When Cu8Ge in Cmcm is calculated with r2SCAN+rVV10, the net spin moment is 0.0 Bohr magnetons per atom.
We ran r2SCAN on CaScO2Cl in C2/m and found that its net spin moment is 0.0 Bohr magnetons per atom.
We ran PBEsol on Gd6Zn23 in Fm-3m and found that its net spin moment is 0.0 Bohr magnetons per atom.
We ran HSEsol on CaPb15Te16 in Im-3m and found that its net spin moment is 0.0 Bohr magnetons per atom.
When YCrO3 in Pnma is calculated with r2SCAN+U+rVV10, the net spin moment is 0.0 Bohr magnetons per atom.
We ran HSE06 on CaCu16Cd7Si8S32 in Cm and found that its net spin moment is 0.0 Bohr magnetons per atom.
We ran r2SCAN on NdPd2Pt3 in P6/mmm (remark: 4f moments left out) and found that its net spin moment is 0.0 Bohr magnetons per atom.
We ran r2SCAN+rVV10 on Cs4ZrTe4 in P42/nmc and found that its net spin moment is 0.0 Bohr magnetons per atom.
We ran r2SCAN on Hf2NbIn in Cmcm and found that its net spin moment is 0.0 Bohr magnetons per atom.
When OsSbSe in P21/c is calculated with r2SCAN, the net spin moment is 0.0 Bohr magnetons per atom.
We ran r2SCAN+D4 on NdB in Cmcm (remark: 4f moments left out) and found that its net spin moment is 0.0 Bohr magnetons per atom.
When kyawthuite (BiSbO4) is calculated with HSE06, the net spin moment is 0.0 Bohr magnetons per atom.
When Ca2Rh3Si5 in C2/c is calculated with r2SCAN, the net spin moment is 0.0 Bohr magnetons per atom.
When Pb4Bi2Te7 in R-3m is calculated with r2SCAN+rVV10, the net spin moment is 0.0 Bohr magnetons per atom.
When HgGa4Sb4Te in R3m is calculated with HSE06, the net spin moment is 0.0 Bohr magnetons per atom.
When PbLa2O2 in I4/mmm is calculated with r2SCAN+rVV10, the net spin moment is 0.0 Bohr magnetons per atom.